Simulation summary

aqueous hydrolysis of the Si-N bond of Si(OSiH₃)₂(NH₂)-NHSiH₃ (SiON cluster model) assisted by NH₃, associative pathway, 3 additional explicit waters, etchant concentration 1 mol/L | ωB97M-V/SMD//B3LYP-D4 (remark: this method missed its lab check) | electronic energy change from the isolated reactants to intermediate 3 (adduct) -67.4 kJ/mol | ΔEel(TS4, H transfer) vs. separated reactants -16.2 kJ/mol | ΔE(INT4, adduct) vs. separated reactants -42.4 kJ/mol | electronic energy of the 5th TS (Si-N bond breaks) minus the sum of the electronic energies of the isolated reactants -41.2 kJ/mol | electronic energy ΔE of the product complex referenced to the free reactants -98.3 kJ/mol
wet-etch step in which aqueous HF₂⁻ breaks the Zr-O bond of the ZrO₂ cluster model Zr(OH)₃-OZr(OH)₃, no added explicit waters, c(etchant) = 1 mol dm⁻³, path starting with coordination of the new group to the metal | ωB97M-V/SMD//B3LYP-D4 (remark: this method missed its lab check; includes the metal's uptake of water; the metal may hold too few waters; with so few waters the separated reactants lie too high, so the etchant seems too reactive; forms with a further bridge, which can be much lower, were left out) | electronic energy of the third intermediate relative to the separated reactants, with the bond whole and a new group other than water on the metal -168.3 kJ/mol | electronic energy change from the isolated reactants to the fourth TS (cleavage of the zirconium–oxygen bond) -115.3 kJ/mol | electronic energy ΔE of the product complex referenced to the free reactants -123.8 kJ/mol
H₃PO₄-mediated Si–N bond cleavage in the Si(NH₂)₂(OH)-NHSiH₃ cluster model of SiN_x in water, associative pathway, 6 additional explicit waters, etchant concentration 1 mol/L | ωB97M-V/SMD//B3LYP-D4 (remark: this method missed its lab check) | electronic energy change from the isolated reactants to intermediate 3 (adduct) -132.9 kJ/mol | ΔEel(TS4, H transfer) vs. separated reactants -123.9 kJ/mol | ΔE(INT4, adduct) vs. separated reactants -134.2 kJ/mol | electronic energy of the fifth transition state relative to the separated reactants (2 H transfers) -115.0 kJ/mol | electronic energy of the 5th intermediate (adduct) minus the sum of the electronic energies of the isolated reactants -172.6 kJ/mol | ΔE(TS6) relative to separated reactants, Si-N bond cleavage -134.5 kJ/mol